A randomly substituted solid solution of NixMg1−xMoO4 (x = 0.375) in P2/c, no. 13 was studied in HSE06 hybrid DFT, where its calculated bandgap equals 3.6 eV.
Within HSE06 hybrid DFT, a randomly substituted solid solution of VxTi1−xO2 (x = 0.5) in Pnma, no. 62 is found to have a calculated bandgap of 2.4 eV.
Within HSE06 hybrid DFT, a randomly substituted solid solution of ZnAlGaO4 in Fd-3m, no. 227 is found to have a calculated bandgap of 5.2 eV.
Within HSE06 hybrid DFT, a randomly substituted solid solution of CoPtxSn1−xF6 (x = 0.75) in R-3, no. 148 is found to have a calculated bandgap of 3.5 eV.
A random alloy of Ta2V0.083Ni0.917O6 in P42/mnm was studied in HSE06 hybrid DFT, where its calculated bandgap equals 1.6 eV.
A randomly substituted solid solution of LaTixSc1−xO3 (x = 0.625) in Pnma, no. 62 was studied in HSE06 hybrid DFT, where its calculated bandgap equals 2.1 eV.
A randomly substituted solid solution of GaP1−xAsx (x = 0.625) in P63mc, no. 186 was studied in HSE06 hybrid DFT, where its calculated bandgap equals 1.7 eV.
Within HSE06 hybrid DFT, a random alloy of Sr0.25Ca1.75SiO4 in P21/c is found to have a calculated bandgap of 6.5 eV.
A randomly substituted solid solution of CdxMg1−xSe (x = 0.486) in F-43m, no. 216 was studied in HSE06 hybrid DFT, where its calculated bandgap equals 2.5 eV.
Within HSE06 hybrid DFT, a random alloy of CdS0.1Te0.9 in P63mc is found to have a calculated bandgap of 1.6 eV.
A random alloy of Zn0.1Cd0.9Te in P63mc was studied in HSE06 hybrid DFT, where its calculated bandgap equals 1.7 eV. As measured, Zn0.1Cd0.9Te (alloy, F-43m) has a band gap of 1.58 eV (single crystal, 300 K, grown from zone-refined precursors).
Within HSE06 hybrid DFT, a randomly substituted solid solution of Ta2V0.75Co0.25O6 in P42/mnm, no. 136 is found to have a calculated bandgap of 1.6 eV.
rhombohedral Zn4Se3S in R3m, no. 160 was studied in r2SCAN meta-GGA, where its calculated bandgap equals 1.9 eV.
Within r2SCAN+U, CaNi4O8 in R-3m is found to have a calculated bandgap of 0.6 eV.
Within r2SCAN+rVV10, triclinic Au2LiBr5 in P1, no. 1 is found to have a calculated bandgap of 0.8 eV.
Within r2SCAN meta-GGA, orthorhombic Zn3Ag2Ir in Cmmm, no. 65 is found to have a calculated bandgap of 0.0 eV.